Computed values

## Ta-doped Σ5 (310)[001] symmetric tilt grain boundary of bcc W, replacing W at the most open boundary site, coverage of one solute atom per 0.79 nm²
DFT (r2SCAN) results
remark: this method missed its lab check
segregation energy from a substitutional site in bulk W (negative if bound): -0.12 eV